Within r2SCAN+D4, the Al2 N1 P1 (010) surface in Cm, monoclinic (film thickness 5.2 Å) is found to have a calculated smallest direct gap of 1.396 eV.
As measured, undoped SrSnO3 (Pnma) has a band gap of 3.93 eV. Within DFT-PBEsol, a hafnium-for-strontium substitution in strontium stannate (SrSnO3) in Imma, orthorhombic (site fraction 1/8) is found to have a calculated widest gap near the Fermi level of 1.559 eV and a calculated gap between filled and empty levels of 0.000 eV.
The neutral tellurium vacancy (next to 3 Cd and 1 Hg) in ordered Cd0.6Hg0.4Te in Cm, monoclinic (30-atom supercell, referenced to the pure elements) was studied in MS-B86bl (remark: doubtful: it includes the strain energy of another functional's geometry), where its defect formation energy equals 1.72 eV.
the Cu2 O5 Y2 (010) surface in C2/m, monoclinic (film thickness 7.8 Å) was studied in DFT-HSE06, where its calculated smallest direct gap equals 0.479 eV.
Within DFT-PBEsol, Mo substituting for Mg in MgCN2 in R-3m (1 in 13) is found to have a net spin moment of the cell of 2 μB and a largest spin moment on one atom of 1.304 μB.
Pt2Al3 in P-3m1 was studied in DFT-r2SCAN, where its density of states within about 0.4 eV of the Fermi level equals 0.185 states/eV per atom.
Within PET-MAD-S 1.6 (machine-learned potential), the Nb5 Se4 (001) surface in I4/m, tetragonal (film thickness 3.4 Å) is found to have a surface energy of 1.44 J/m².
A freestanding sheet of ordered Hf0.75Zr0.25S2 in R-3m, rhombohedral (1 monolayer) was studied in DFT (LDA) (remark: doubtful: it includes the strain energy of another functional's geometry), where its energy of formation equals -1.65 eV per atom.
Within MACE-MPA-0 (machine-learned potential), a gallium-for-tin substitution (next to 3 Si and 1 Sn) in ordered Sn0.1875Ge0.0625Si0.75 in Cm, monoclinic (site fraction 1/9) is found to have a substitution energy of -0.34 eV.
Cl substituting for Br in Ag2HgBr4 in I-42m (1 in 20) was studied in GW (G0W0@r2SCAN), where its calculated widest gap near the Fermi level equals 2.829 eV and its calculated gap between filled and empty levels equals 2.829 eV.
Within DFT-PBEsol, Ag1 Al4 Co2 in R-3m, rhombohedral is found to have a volume of 13.8 Å³ per atom.
A (11-20) film of AuSnAs (about 8 Å thick (on the ordered crystal's own axes)) was studied in DFT-HSE06, where its calculated band gap equals 0.00 eV.
the Al3 Ga2 Zr1 (001) surface in C2/c, monoclinic (film thickness 3.9 Å) was studied in DFT-r2SCAN, where its surface energy equals 1.07 J/m².
An iridium-for-indium substitution in chalcopyrite copper indium diselenide (site fraction 1/8) was studied in DFT-r2SCAN, where its substitution energy equals 2.86 eV.
Within DFT-r2SCAN, a hafnium-for-vanadium substitution in Co1 O4 V1 in C2/m, monoclinic (site fraction 1/6) is found to have a net spin moment of the cell of 1 μB and a largest spin moment on one atom of 0.749 μB.
Mg1 Pd14 Ti1 in P4/mmm, tetragonal was studied in SCAN+rVV10, where its density of states within about 0.4 eV of the Fermi level equals 1.008 states/eV per atom.